First-principles data

Within DFT-r2SCAN, interstitial O in a stack of amorphous HfO2 between TaN(001) electrodes with 4.8 more O per nm² (9.7 Å from the electrode's outer plane at interface 1, in the amorphous HfO2, 8.0×10¹³ per cm²) (remark: one site in one model) is found to have a charge state at the electrode Fermi level of -2 e, a defect-induced gain in Bader electrons of the electrode of -0.87, an atoms-in-molecules (AIM) net charge on the oxygen atom of -1.32 e and a d_min of the O atom (bond to Hf) of 2.09 Å. an O vacancy in a stack of monoclinic ZrO2(010) sandwiched between TiN(001) electrodes (6.5 Å from the electrode's outer plane at interface 2, in the monoclinic ZrO2, at a site bonded to 3 Zr, 9.2×10¹³ per cm²) was studied in LAK (remark: one site in one model), where its charge state at the electrode Fermi level equals 0.00 e and its defect-induced gain in Bader electrons of the electrode equals -0.01.